Computed values

Crystal  System  Theory  Remark  d_O-H [Å]  Oxygen–oxygen bond length [Å]  O–Hf bond length to the surface [Å]  H-to-acceptor separation in the H bond donated to oxygen [Å]  H-to-acceptor separation in the H bond donated to fluorine [Å]  Height above the topmost non-hydrogen atom of the adsorbate-free surface [Å]
fluorinated m-HfO<sub>2</sub>(001) with 7.6 bridging F/nm²  O atom (bonded to H and O, and to Hf of the surface; donating an H bond to F, donating an H bond to O; one of 2 alike) of intact adsorbed H2O2, adsorbed at a surface density of 0.95 × 10¹⁴ per cm²  r2SCAN+rVV10  one of several forms of this termination; the surface is metastable, as it has a lower form  0.98  1.45  2.65  2.23  2.05  0.8